Calculated properties

adsorbate-free Mo(110), band of the C-H stretch of CH bonded to two C and Co (the lower in wavenumber of 2 such; 2 modes per cell) at the reacting site after the step CoCp(CO)2 → Co(C5H5)(CO)* + CO*, 1.1 nm² per periodic cell
functional: r2SCAN+rVV10
remark: not checked against measurements; the product may have lower forms
IR band intensity per simulation cell (electric field along the surface normal): 0.0 km/mol

three-step CpNi(allyl)/CH3CH2I/H2 thermal ALD process for Ni on a Ni(111) surface, doses: 10 Pa for 2 s then 100 Pa for 10 s then 100 Pa for 10 s, with 5 s purges
functional: a mean-field microkinetic model on rev-vdW-DF2 (worse than guessing on published processes)
remark: this model missed its lab check; the model has no sink for the precursor's carbon, so any that stays limits growth; the precursor may go on decomposing, so the real window may end far lower; the film may be impure
onset temperature of the ALD window in a scan from 50 to 400 °C: 275 °C

MgO(111) (hydroxylated, bridging OH: 13.1 nm⁻²), C atom (bonded to 2 H, C and Zn; one of 2 alike) of intact adsorbed ZnEt2, coverage 1.09 × 10¹⁴ cm⁻²
functional: r2SCAN on r2SCAN+rVV10 geometries
Bader charge on C in the ground state: -0.30 e
C Bader charge (core-hole state, incl. hole charge): -1.12 e
Bader electrons gained by the adsorbate upon core-hole creation (overestimates the charge transfer): 0.11
spread of initial-state C 1s binding-energy shifts over like sites (maximum minus minimum): 0.10 eV

one B atom on free-standing monolayer 1H-WS2 with one S vacancy in the upper face, where it lands from below
functional: HSE06-D3(BJ) on r2SCAN+rVV10 geometries
remark: bonds of the sheet break open
net spin moment: 1 μ_B
calculated Γ-point band gap (80-atom sheet supercell): 1.19 eV

(0001)-oriented wurtzite AlN between shorted (111)-oriented platinum electrodes, 8 cation planes thick, fcc Pt strained to fit the film, abrupt single-domain model, with 1 N removed and 1 O added for each outermost cation at its top interface, polarized toward the top interface, planes counted from the interface that the polarization points away from
functional: r2SCAN+rVV10
remark: not checked against measurements; an electrode reconstructed
plane-resolved DOS at E = E_F in cation plane no. 1: 0.0070 per eV per cation
plane-resolved DOS at E = E_F in cation plane no. 2: 0.0010 per eV per cation
plane-resolved DOS at E = E_F in cation plane no. 3: 0.00011 per eV per cation
plane-resolved DOS at E = E_F in cation plane no. 4: 1.3e-05 per eV per cation
plane-resolved DOS at E = E_F in cation plane no. 5: 2e-05 per eV per cation
plane-resolved DOS at E = E_F in cation plane no. 6: 0.00015 per eV per cation

gaseous HfCp(NMe2)3, name: (cyclopentadienyl)tris(dimethylamido)hafnium
functional: G0W0@ωB97X-D3(BJ)//ωB97X-D3(BJ)
remark: not checked against measurements
binding energy of occupied level 1, counted from the highest, with levels of like energy grouped: 7.4 eV
binding energy of occupied level 2, counted from the highest, with levels of like energy grouped: 7.9 eV
binding energy of occupied level 3, counted from the highest, with levels of like energy grouped: 8.2 eV
binding energy of occupied level 4, counted from the highest, with levels of like energy grouped: 9.0 eV
binding energy of occupied level 5, counted from the highest, with levels of like energy grouped: 10.8 eV
binding energy of occupied level 6, counted from the highest, with levels of like energy grouped: 11.0 eV

(101) surface of α-cristobalite SiO2 with 4.9 Q³ silanols/nm², gain peak (mostly the B-O stretch of O bonded to B and Si) in the infrared difference spectrum (after less before, reacting groups only, field normal to the surface, 20 cm-1 line width) of the step O-H* + BCl3 → O-BCl2* + HCl, 1.6 nm² per periodic cell
functional: r2SCAN+rVV10
remark: such values missed their lab check in r2SCAN+rVV10; the product may have lower forms
ω_harm: 1370 cm⁻¹

a-In–Ga–Zn–O with cation ratio In:Ga:Zn = 5:1:6, O atom (bonded to 4 Zn at 1.90 to 2.07 Å), non-defective cell, melt-quench realization 6
functional: r2SCAN with semicore states
remark: such values missed their lab check; a learned potential made the glass
electric quadrupole coupling constant C_Q of the O-17 nucleus: -2.14 MHz

Ir(C2H4)* → Ir* + C2H4* on Ir(111) with 5.8 preadsorbed N atoms per nm², slab cell with a surface area of 1.03 nm²
functional: harmonic transition-state theory on optB88-vdW//rev-vdW-DF2
remark: the same calculation in rev-vdW-DF2 missed its lab check on clean surfaces' barriers; the surface itself rearranges; only an estimate, as no saddle converged
log10 of the forward rate constant in s⁻¹ at 200 °C: -9.1
log10 of the forward rate constant in s⁻¹ at 300 °C: -5.5
log10 of the forward rate constant in s⁻¹ at 400 °C: -2.9
300 °C reverse rate constant per site at unit coverages, log10(k/s⁻¹): 0.9

adsorbate-free Ru(0001), band of the Si-H stretch of SiH bonded to three Ru (one mode per cell) at the reacting site before the step Cl* + SiH3* → SiH3Cl (earlier: SiH3Cl dissociates at its bond to Cl), 1.0 nm² per periodic cell
functional: rev-vdW-DF2
remark: not checked against measurements
IR band intensity per simulation cell (electric field along the surface normal): 26 km/mol

adsorbed S atom on IrSi(011) with Si termination, cell convention b < a < c, S, 1.3 nm⁻², minimum-energy site
functional: rev-vdW-DF2
S local vibrational mode (LVM) frequency, lowest of three, host frozen: 213 cm⁻¹
middle of three vibrational eigenfrequencies with only the S atom free to move: 231 cm⁻¹
frequency ν of the stiffest of the three localized S modes with the host held fixed: 342 cm⁻¹

interstitial O at the Σ5 (310)[001] symmetric tilt grain boundary in θ-CuAl2, solute concentration at the boundary of 1 atom/0.91 nm²
functional: r²SCAN
remark: not checked against measurements; the fracture surfaces are metastable
Rice-Wang change in work of separation per solute atom, solute at its most stable site on either fracture surface (negative if embrittling): -0.36 eV
change in the Griffith work of interfacial separation due to the solute (most stable site on either fracture surface): -0.06 J/m²
ΔE_seg,surf vs interstitial site in bulk CuAl2, most stable site on either fracture surface, negative if bound: -0.54 eV

hydroxylated monoclinic HfO2(-111) surface (2.3 terminal OH/nm², 2.3 bridging OH/nm²), surface Hf atom (bonded to 6 O, and to N of the adsorbate; 1.5 Å below the adsorbate-free surface's top heavy atom) beside the adsorbed product of the step O-H* + O-Zr(NMe2)3* → (O)2Zr(NMe2)2* + HNMe2 (earlier: Zr(NMe2)4 binds at O-H and loses NMe2 as HNMe2), coverage 0.76 × 10¹⁴ cm⁻²
functional: PBEsol ΔSCF on r2SCAN+rVV10 geometries
remark: its lab check passed, but had no case like this; its calibration, in a metal, may not carry over; the product may have lower forms; less sure for a transition metal in a compound
BE(Hf 4f7/2) relative to E_vac of the surface prior to adsorption (single-line experimental calibration): 20.90 eV

wurtzite BeO, pair made of C substituting for O and an O-site vacancy, at the global minimum of its migration energy profile
functional: HSE
remark: a rival form or path lies close; not checked against measurements
lowest eigenvalue of the elastic dipole tensor in charge state -2, with the Fermi level at the VBM (positive for lattice expansion): 1.8 eV
median eigenvalue of P_ij for q = -2 and E_F = E_v (positive = lattice expansion): 14.1 eV
maximum principal elastic dipole, charge -2, E_F − E_VBM = 0 (positive for expansion): 16.8 eV

a-In–Ga–Zn–O with cation ratio In:Ga:Zn = 1:4:1, O atom (bonded to 1 In and 2 Ga at 1.84 to 2.13 Å), non-defective cell, melt-quench realization 6
functional: r2SCAN with semicore states
remark: such values missed their lab check; a learned potential made the glass
electric quadrupole coupling constant C_Q of the O-17 nucleus: 5.64 MHz

BN [F-43m], vanadium on the boron site at the undissociated screw dislocation, b = 1/2⟨110⟩, ξ ∥ ⟨110⟩, lowest-energy core among those found, 10.2 Å of line per defect
functional: HSE06 on r2SCAN geometries
remark: not checked against measurements
equilibrium charge state q at the dislocation core for E_F = E_VBM + E_g/2: 0.00 e
thermodynamically stable defect charge state in bulk, midgap Fermi level: 0.00 e
core-site defect level (+1/0) above bulk E_v: 2.09 eV
core-site defect level (0/-2) above bulk E_v: 4.06 eV
+2/+1 charge-state transition energy in the bulk crystal, away from the dislocation, referenced to the bulk valence band edge: 0.23 eV
+1/0 charge-state transition energy in the bulk crystal, away from the dislocation, referenced to the bulk valence band edge: 1.92 eV

bare (10-10)-oriented AlN surface, ordered monolayer of the phosphonic acid C11H26NO3P (R-PO(OH)2 → RPO3H* + H*, R = 11-aminoundecyl, H* on a surface anion), surface density 3.24 molecules per nm², 1 in each cell
functional: r2SCAN+rVV10 on rev-vdW-DF2 geometries
remark: this kind of calculation missed its lab check; such changes were mostly too negative; protons moved, so the layer isn't quite the equation's product
work function change upon coating (vacuum level shift, no band bending): 0.12 eV

the gas-phase dissociation Pt(OH)(hfac) → Pt(hfac) + OH, hfac: hexafluoroacetylacetonato
functional: r2SCAN-D4//ωB97X-D3(BJ)
remark: not checked against measurements
bond dissociation energy (BDE) at 0 K: 3.66 eV

wurtzite ZnO [P63mc], Ag on Zn's site next to N on O's site, charge +3, spin 1/2, about Cs symmetry, nucleus: Zn with 4 O at 1.91 to 2.00 Å, 4.39 Å from the atom with the most spin, mean of 2 alike
functional: HSE
remark: the isotropic part lacks core polarization
⁶⁷Zn HFC tensor eigenvalue of least magnitude: 1.79 MHz
⁶⁷Zn principal hyperfine coupling constant (intermediate in magnitude): 2.02 MHz
principal component of A(⁶⁷Zn) with the largest absolute value: 2.31 MHz

β-Si3N4(0001) surface terminated with 6.0 NH2 and 6.0 NH per nm², band of the rock of CH3 bonded to N (the lower in wavenumber of 2 such; one mode per cell) at the reacting site after the step N-Hf(NH2)(NEtMe)2* + NH3 → N-Hf(NH2)2(NEtMe)* + HNEtMe (earlier: Hf(NEtMe)4 binds at N-H and loses NEtMe as HNEtMe, then NH3 replaces the grafted group's NEtMe with NH2, releasing HNEtMe), 1.5 nm² per periodic cell
functional: GGA-PBEsol
remark: not checked against measurements; the product may have lower forms
IR band intensity per simulation cell (electric field along the surface normal): 0.0 km/mol

gaseous SnMe2(tBu), name: (tert-butyl)dimethyltin
functional: binary-encounter-Bethe (BEB) theory on G0W0 levels//ωB97X-D3(BJ)
remark: not checked against measurements
electron-impact TICS at 8 eV: 0.135 Å²
electron-impact TICS at 10 eV: 0.733 Å²
electron-impact TICS at 12 eV: 1.77 Å²
electron-impact TICS at 15 eV: 4.29 Å²
electron-impact TICS at 20 eV: 9.88 Å²
electron-impact TICS at 30 eV: 17.4 Å²

a-In–Ga–Zn–O with cation ratio In:Ga:Zn = 2:3:1, Zn atom (bonded to 4 O at 1.89 to 2.02 Å) (the higher in coupling of 2 such), non-defective cell, melt-quench realization 6
functional: r2SCAN with semicore states
remark: such values missed their lab check; a learned potential made the glass
⁶⁷Zn quadrupolar coupling constant C_Q: 21.1 MHz

the aqueous cleavage of the Si-Si bond of Si(SiH3)F2-SiH3 (a cluster model of silicon) by F⁻, 1 further explicit water, etchant at 1 mol/L, associative path
functional: r2SCAN-D4/SMD//B3LYP-D4
remark: this method missed its lab check; with so few waters the separated reactants lie too high, so the etchant seems too reactive
Gibbs energy change ΔG for forming the prereaction complex from the separated reactants at 25 °C: 25.9 kJ/mol
G_rel of the 1st intermediate (adduct, T = 25 °C, referenced to separated reactants): -54.8 kJ/mol
second-intermediate free energy referenced to the free reactants (bond broken, entering group bonded to the centre, 25 °C): 6.3 kJ/mol
free energy of the product complex with respect to the isolated reactants at 25 °C: -160.8 kJ/mol

B2Nb [P6/mmm], F in an interstitial position, energetically preferred site, F with 1 neighboring B, referenced to F2 gas
functional: r²SCAN
remark: not checked against measurements; the real crystal is probably full of vacancies, unlike this ideal one
heat of solution without zero-point correction: 3.29 eV
ZPE-corrected solution energy: 3.35 eV